* S vacancy near the interface of an amorphous HfO2 layer on a WS2 monolayer, d = 1.5 Å from interface 1 into ML WS2: HSE06+D3(BJ) (remark: one site in one model; shallow levels aren't counted) stable charge with the Fermi level at the VBM of monolayer WS2 0.00 e, stable charge with the Fermi level at the CBM of monolayer WS2 -1 e